First-principles data

Within HSE, W replacing Si (W_Si) in ordered Ge0.25Si0.75 [P-4m2] (ordered alloy, Wyckoff position 1c coordinated by 4 Si atoms at 2.36 Å on average) (remark: spin-orbit coupling matters here, and is left out; less sure for a partly filled d or f shell; a charge may not be stable; this method missed its lab check) is found to have a (0/−1) acceptor level above the valence band of 0.85 eV and a (0/−1) acceptor level below the conduction band of 0.07 eV.